diamond-cubic Ge (Fd-3m), Ti on Ge's site, at the measured lattice, charge 0 | r²SCAN | Bader charge of Ge (mean over 4 atoms 2.5 Å from the defect's centre): -0.35 e | Bader charge of Ge (mean over 11 atoms 4.0 Å from the defect's centre): 0.00 e
zinc blende Si0.5Ge0.5, fluorine at an interstitial site, ordered alloy, charge state -1 | r²SCAN | Bader charge of Ge (mean over 3 atoms 4.9 Å from the defect's centre): -0.38 e
rutile GeO2 (P42/mnm), F on O's site next to N on O's site, charge 0, atom: Ge with 1 N at 1.81 Å, 4 O at 1.82 to 1.92 Å and 1 F at 2.08 Å, 1.8 Å from the defect | r²SCAN | Bader charge of Ge (ground state): 2.50 e | change in the Bader charge of Ge (from the perfect crystal): -0.08 e